Calculated properties

At the DFT-PBEsol level, Li₄SrSe₂Cl₂ (P4/mmm, no. 123) shows an orientationally averaged effective hole mass (harmonic average) of 1.050 m_0.
According to DFT-PBEsol, Ca₂BiTaO₆ (Pmm2, no. 25) (remark: doubtful) has an orientationally averaged effective hole mass (harmonic average) of 1.220 m_0.
According to r2SCAN+rVV10, Sc₃YB₂N₆ (Cm, no. 8) (-1% biaxial strain in the (100) plane) has an orientationally averaged effective hole mass (harmonic average) of 1.482 m_0.
According to DFT-PBEsol, Zn5S4Te (I-4m2) (+1.5% biaxial strain in the (001) plane) has an orientationally averaged effective hole mass (harmonic average) of 0.479 m_0, a strain energy E_s of 2.351 meV per atom and an average in-plane normal stress (+ tensile, − compressive) of 1.228 GPa.
According to DFT-PBEsol, ordered InP₀.₈As₀.₂ (Cm, no. 8) has an orientationally averaged effective hole mass (harmonic average) of 0.081 m_0.
According to DFT-r2SCAN, LaLuSi₂O₇ (C2, no. 5) (+6.75% shear strain between [100] and [010]) (remark: doubtful) has an orientationally averaged effective hole mass (harmonic average) of 1.995 m_0.
According to SCAN, Pb₃Cl₅Br (Cmc2₁, no. 36) (at 4.5 GPa) (remark: doubtful) has an orientationally averaged effective hole mass (harmonic average) of 4.153 m_0.
At the RPBE level, 2H delafossite CuGaO₂ (+2% biaxial strain in the (0001) plane) (remark: doubtful) shows an orientationally averaged effective hole mass (harmonic average) of 3.362 m_0.
According to AM05, ordered Mg₀.₅Cd₀.₂₅Zn₀.₂₅O (Pm, no. 6) (+1.6% biaxial strain in the (001) plane) has an orientationally averaged effective hole mass (harmonic average) of 0.832 m_0, a strain energy E_s of 2.955 meV per atom and an average in-plane normal stress (+ tensile, − compressive) of 2.304 GPa.
At the DFT-PBE level, ScIn₂AlO₆ (R3, no. 146) (remark: doubtful) shows an orientationally averaged effective hole mass (harmonic average) of 2.453 m_0.
According to GFN1-xTB (tight binding), B₆N₅As (R32, no. 155) has an orientationally averaged effective hole mass (harmonic average) of 0.637 m_0.
At the DFT-PBEsol level, Cd4TeSeS2 (Cm) shows an orientationally averaged effective hole mass (harmonic average) of 0.192 m_0.
At the rev-vdW-DF2 level, GeBi₂Sb₂Te₇ (P3m1, no. 156) (+3% biaxial strain in the (0001) plane, other dimensions held) (remark: doubtful: the gap is so narrow that the bands may be inverted) shows an orientationally averaged effective hole mass (harmonic average) of 0.113 m_0.
According to DFT-PBEsol, LaYO3 (C2/m) has an orientationally averaged effective hole mass (harmonic average) of 1.918 m_0.
According to PBE+D3(BJ), TiSn2S6 (P-3m1) has an orientationally averaged effective hole mass (harmonic average) of 0.878 m_0.
At the DFT-PBEsol level, hexagonal InGaO₃ (P6₃/mmc, no. 194) (+1% biaxial strain in the (0001) plane) shows an orientationally averaged effective hole mass (harmonic average) of 1.516 m_0, a strain energy E_s of 1.924 meV per atom and an average in-plane normal stress (+ tensile, − compressive) of 2.834 GPa.
At the r2SCAN+rVV10 level, WCr₃O₁₂ (Pm, no. 6) shows an orientationally averaged effective hole mass (harmonic average) of 2.130 m_0.
According to optB88-vdW, Ag₂VNbO₆ (R3, no. 146) (remark: doubtful) has an orientationally averaged effective hole mass (harmonic average) of 2.367 m_0.
At the PW91 level, Sc₅In₂N₇ (C2/m, no. 12) (-0.75% biaxial strain in the (001) plane) (remark: doubtful) shows an orientationally averaged effective hole mass (harmonic average) of 0.481 m_0.
At the DFT-PBEsol level, YInGa4Al2N8 (Pm) shows an orientationally averaged effective hole mass (harmonic average) of 0.861 m_0.
At the DFT-PBE level, B₅AlN₆ (P31m, no. 157) shows an orientationally averaged effective hole mass (harmonic average) of 0.749 m_0.
At the rev-vdW-DF2 level, ZnSnO₂ (P4mm, no. 99) shows an orientationally averaged effective hole mass (harmonic average) of 0.907 m_0.
At the DFT (LDA) level, ordered MoTe₀.₅S₁.₅ (Cm, no. 8) (+2% uniaxial strain along [001]) shows an orientationally averaged effective hole mass (harmonic average) of 0.826 m_0.
At the DFT (LDA) level, HfPtS₄ (P2/m, no. 10) shows an orientationally averaged effective hole mass (harmonic average) of 0.556 m_0.